Computed values

VMoSSe₃ [P3m1], constrained to the NbMoSSe₃ lattice / r2SCAN+D3(BJ) (remark: without LO-TO splitting) / highest phonon wavenumber at q = 0 (without LO–TO splitting): 424 cm^-1
WRuIr₂ [Cmcm] / DFT (r2SCAN) / wavenumber of the lowest-lying optical phonon at the Brillouin zone centre (negative if imaginary): 102.9 cm^-1
MgAl2O4 [R3m] / DD-RSH-CAM / calculated E_gap: 8.7 eV
Fe₂Ni₃ [I4/mmm] / PBEsol+SOC / near-Fermi-level density of states (DOS, window half-width ≈ 0.2 eV): 0.752 states/eV per atom / maximum atom-resolved spin moment: 2.626 Bohr magnetons / maximum absolute m_orb over all atomic sites: 0.055 Bohr magnetons
ordered Mg₀.₅Cd₀.₂₅Zn₀.₂₅S [P4̄m2] / DFT-PBEsol / wavenumber of the lowest-lying optical phonon at the Brillouin zone centre (negative if imaginary): 52.37 cm^-1 / average high-frequency dielectric constant: 5.065 / average lattice thermal conductivity at 300 K: 9.210 W/(m K) / lattice thermal conductivity κ⊥ (normal to c) at 300 K: 10.54 W/(m K) / κL,c(300 K): 6.561 W/(m K) / Tr(κL)/3 at 300 K with zero isotopic mass variance: 9.501 W/(m K)
Cd₄HgZnS₆ [P3m1], constrained to the Cd₄HgZnSe₆ lattice / hybrid DFT (HSE06) / mean nearest-neighbour (NN) spacing: 2.604 angstrom / mean distance d_avg of the 4 nearest atoms from the S site: 2.634 angstrom
ordered HgSe₀.₅Te₀.₅ [Pmmn] / hybrid DFT (HSE06) (remark: doubtful: it includes the strain energy of another functional's geometry) / E_form: -0.1 eV/atom
Hf₂Zr₂TiCrN₆ [C2] / DFT (r2SCAN) (remark: not the ground state) / volume: 11 Å3/atom
BaSr2SnO [P4/mmm] / DFT-PBEsol / shear sound speed (polycrystalline): 2.520 km/s / Debye temperature derived from elastic moduli: 272.2 K
Sn₂C₃Si₃ [R3m] / revTPSS / near-Fermi-level density of states (DOS, window half-width ≈ 0.2 eV): 0.219 states/eV per atom
ordered Hg₀.₂Zn₀.₈Te₀.₆S₀.₄ [P1] / DFT (LDA) (remark: doubtful: it includes the strain energy of another functional's geometry) / E_form: -0.5 eV/atom
LiIrTe₂ [P3̄m1] / hybrid DFT (HSE06) / calculated lowest direct bandgap: 1.054 eV / directionally averaged hole effective mass (harmonic mean): 0.359 mₑ
MgZnGeS₄ [I4̄] / DFT (r2SCAN) / E_form: -0.9 eV/atom
YMgGa [P6₃mc], 4 GPa / PET-OMat-S (machine-learned potential) (remark: without LO-TO splitting) / highest phonon wavenumber at q = 0 (without LO–TO splitting): 309 cm^-1
Cs₂VOF₅ [I4mm] / DFT (r2SCAN) / E_form: -3.1 eV/atom
MgHfZrZn [P4mm] / PET-OMat-S (machine-learned potential) (remark: without LO-TO splitting) / highest phonon wavenumber at q = 0 (without LO–TO splitting): 221 cm^-1